Computed values

Within HSE06, oxygen-vacancy–sulfur complex near the interface of an amorphous La$_{2}$O$_{3}$ film on amorphous SiO$_{2}$ (distance from interface 1 into the amorphous La$_{2}$O$_{3}$: 0.5 Å) (remark: one site in one model; the glass itself may hold the carrier; includes a wider rearrangement of the stack; its depth differs with its charge; this method missed its lab check) is found to have a thermodynamic transition level ε(0/-2) relative to the valence band maximum of amorphous La$_{2}$O$_{3}$ of 4.04 eV.
Within HISS, V_O near the a-La$_{2}$O$_{3}$/a-HfO$_{2}$ interface (5.7 Å from interface 1 in a-La$_{2}$O$_{3}$, coordinated by 4 La) (remark: one site in one model; the glass itself may hold the carrier; the defect moves or rebonds away from this site; not converged with the cell's size; a lower structure may be missing; the same calculation in HSE06 missed its lab check) is found to have a thermodynamic transition level ε(+2/-1) relative to the valence band maximum of amorphous La$_{2}$O$_{3}$ of 4.64 eV.